| formula | symmetry | case | functional | remark | calculated E_g [eV] | experiment |
|---|---|---|---|---|---|---|
| (010) orthorhombic TiHfSi surface | Pnma, No. 62 | 3.6 Å film | r2SCAN | - | 0.00 | - |
| orthorhombic GaZr3C | Cmcm, No. 63 | - | HSE06 | - | 0.00 | - |
| hexagonal Li3Ba3SbBi2 | P-62m, No. 189 | - | vdW-DF-cx | - | 0.60 | - |
| IrPdSi2 | Pmc21 | (110) surface, 9.0 Å film | HSEsol | - | 0.00 | - |
| Sn2PtSe6 | P-31m | sheet, 2 layers | HSEsol | - | 1.89 | - |
| tetragonal V3B2 | P4/mbm, No. 127 | - | BEEF-vdW | - | 0.00 | band gap = 0 eV (metallic, no gap) |
| tetragonal HgAg2SiSe4 | I-42m, No. 121 | - | HISS | - | 1.29 | - |
| tetragonal CuBaGe3 | I4mm, No. 107 | - | HSE06 | - | 0.00 | - |
| orthorhombic SiTe | Cmc21, No. 36 | - | HISS+SOC | - | 1.21 | SiTe (amorphous): optical gap = 1.24 eV (mobility edge to mobility edge transition, pump-probe reflectivity) |
| Ru2ZnO6 | P42/mnm | - | HSE06 | doubtful: the run may have ended in a false, metastable or unconverged electronic or spin state | 0.00 | - |
| CrRh3 | Pm-3m | - | HSE06 | doubtful | 0.00 | - |
| Sc3Au3ZnSn2 | Amm2 | - | optB88-vdW | - | 0.00 | - |